[PBEsol ΔSCF on r²SCAN+rVV10 geometries] hydroxylated anatase TiO2(001) surface (4.7 terminal OH/nm²), surface Ti atom (bonded to 5 O, and to O of the adsorbate; 1.5 Å below the adsorbate-free surface's top heavy atom) beside the adsorbed product of the step O-H* + Ti(OEt)4 → O-Ti(OEt)3* + EtOH, surface coverage 0.78 nm⁻² (remark: its lab check passed, but had no case like this; the real surface's full reconstruction is left out; the product may have lower forms; less sure for a transition metal in a compound): Ti 2p3/2 BE shift from the substrate signal = -0.14 eV
[RPBE] lone Fe adatom on stepped Pt(111) at the B step (triangular microfacet) (remark: the same calculation in r2SCAN+rVV10 missed its lab check on metal adatoms; the program warned about an electronic state): E_ads at the step foot (vs. free atom, negative = bound) = -4.365 eV
[r²SCAN] amorphous In-Ga mixed oxide with a molar In-to-Ga ratio of 2:1, Ga atom (bonded to 5 O; 2.81 Å from the defect) at an O vacancy holding two H (charge 0; as two H on metals; the missing O was bonded to 2 In and 2 Ga; nearest metals In at 1.9 Å, Ga at 2.1 Å, In at 2.1 Å, Ga at 2.9 Å and Ga at 3.4 Å) (remark: not checked against measurements; a learned potential made the glass; includes a lasting rearrangement of the glass; with the core hole its sign may differ): Ga 1s XPS binding energy shift (initial-state approximation) referenced to the mean of all Ga sites in the defect-free film = -0.13 eV, Ga 1s BE shift (initial state only, same atom, defective minus pristine) = -0.22 eV
[HSE06] α-Al2O3, carbon on the aluminum site complexed with zirconium on the aluminum site, charge +1, spin 1/2, about C3 symmetry, nucleus: Al with 6 O at 1.77 to 2.21 Å, 3.0 Å from the atom with the most spin, mean of 3 alike (remark: this charge is never the stable one; the sign means little, as η is near 1): ²⁷Al nuclear quadrupole coupling constant (NQCC) = -7.23 MHz, EFG asymmetry (V_xx − V_yy)/V_zz = 0.94
[rev-vdW-DF2//r²SCAN+rVV10] GaMe3 adsorbed on graphite(0001), adsorbed as the whole molecule, 0.77 per square nanometre (remark: not checked against measurements): E_slab+ads − E_slab − E_ads,free = -0.51 eV
[r²SCAN on HSE06 geometries] diamond cubic Si in Fd-3m, cubic, substitutional gold complexed with substitutional tellurium, charge +1, spin 1, about C3v symmetry, nucleus: Si with 4 Si at 2.32 to 2.36 Å, 3.69 Å from the atom with the most spin, mean of 3 alike (remark: the ground state is unsure): net spin within the atom's Voronoi cell = 0.007 electrons
[r²SCAN] amorphous In-Ga-Zn oxide (In:Ga:Zn = 3:2:1), O atom (bonded to 2 In and 1 Ga; 3.16 Å from the defect) at an O vacancy (charge 0; the missing O was bonded to 1 In and 2 Ga; nearest metals In at 1.7 Å, Ga at 1.8 Å, Ga at 2.6 Å, Ga at 3.1 Å and In at 3.8 Å) (remark: not checked against measurements; a learned potential made the glass; with the core hole its sign may differ): O 1s XPS binding energy shift (initial-state approximation) referenced to the mean of all O sites in the defect-free film = -0.25 eV, O 1s BE shift (initial state only, same atom, defective minus pristine) = 0.02 eV
[RPBE on r²SCAN geometries] cubic Mo3Si in Pm-3n, cubic, vacancy-mediated migration of palladium, on the Mo sublattice, in a pair with one Mo vacancy (remark: not checked against measurements; an upper bound; activation energies built on it missed their lab check): migration energy along [010] = 2.87 eV, E_m (3D), upper bound = 3.09 eV, highest transition-state energy among the impurity hops, referenced to the ground-state impurity–vacancy complex = 1.66 eV